r2SCAN+D3(BJ) gives AsP5 [Cm] an average bond length from P to its 3 closest atoms of 2.261 Å.